DFT results

1. LaRuGeSi (P21/m): DFT-r2SCAN formation energy from the elements -0.91 eV per atom
2. ScRuRhIn (F-43m): DFT-r2SCAN formation energy from the elements -0.63 eV per atom
3. Cl4 F1 Sb1 (I-4, tetragonal): r²SCAN+rVV10 formation energy from the elements -1.23 eV per atom
4. Cl6 Na1 Rb2 Sb1 (Fm-3m, cubic): r²SCAN+rVV10 formation energy from the elements -1.80 eV per atom
5. Be1 K2 O10 Si4 (P2_1/c, monoclinic): DFT-r2SCAN formation energy from the elements -2.91 eV per atom
6. MgSe2 (Pnnm): DFT-r2SCAN formation energy from the elements -0.95 eV per atom
7. CsScIn2I6 (R3): r²SCAN+rVV10 formation energy from the elements -1.07 eV per atom
8. Ag7 Sn2 Zn2 (Cm, monoclinic): DFT-r2SCAN formation energy from the elements 0.06 eV per atom
9. Rb3CmV2O8 (P-3m1): DFT-r2SCAN formation energy from the elements -2.73 eV per atom
10. K2 Li1 Pa3 S8 (Cm, monoclinic): r²SCAN+rVV10 formation energy from the elements -1.75 eV per atom
11. Cu1 Ga1 V2 (P4/mmm, tetragonal): DFT-r2SCAN formation energy from the elements -0.23 eV per atom
12. BaY2Zn6 (P6/mmm): DFT-r2SCAN formation energy from the elements -0.28 eV per atom